DFT results

tetragonal PtSr₂Se (No. 123) | TASK | effective mass of electrons: 0.26 m₀
rhombohedral Ba₂CsO₆At (No. 148) | PBEsol | effective mass of electrons: 0.69 m₀
trigonal InSbSSe₂ (No. 156) | r2SCAN+D3(BJ) | effective mass of electrons: 0.18 m₀
cubic PbMgCs₂Cl₆ (No. 225) | r²SCAN | effective mass of electrons: 0.49 m₀
half-Heusler IrTiSb | AM05 | effective mass of electrons: 0.62 m₀
rhombohedral ordered IrAsTe₀.₇₅Se₀.₂₅ (No. 146) | vdW-DF2 | effective mass of electrons: 0.34 m₀
trigonal AlAsSiSe (No. 156) | LDA | effective mass of electrons: 0.40 m₀
orthorhombic ordered Cd₀.₂₅Zn₀.₇₅S₀.₇₅Se₀.₂₅ (No. 25) | HLE17 | effective mass of electrons: 0.21 m₀
rhombohedral ordered Cd₀.₄Zn₀.₆S₀.₂Te₀.₈ (No. 160) | HSE06 | effective mass of electrons: 0.15 m₀
Li2SrTiO4 (I-42m) | LDA+U | effective mass of electrons: 1.76 m₀
monoclinic Ga₂Si₂O₇ (No. 12) | optB88-vdW | effective mass of electrons: 0.36 m₀
trigonal Cd₂BaO₃ (No. 164) | PBEsol | effective mass of electrons: 0.23 m₀
ScAgS2 (R-3m) | TASK | effective mass of electrons: 0.46 m₀
K2TlAsBr6 (R3) | r²SCAN | effective mass of electrons: 0.44 m₀
Al2Ga2SnSb2Te (C2) | PBEsol (remark: doubtful) | effective mass of electrons: 0.15 m₀
monoclinic ordered LiMgIn₀.₅Ga₀.₅O₃ (No. 5) | SG4 | effective mass of electrons: 0.31 m₀